Calculated properties

- Ti2VW3N6 (space group Imm2): LAK (remark: doubtful: it includes the strain energy of another functional's geometry) energy of mixing from VWN2 and TiWN2 in the Imm2 structure -5.560 meV/atom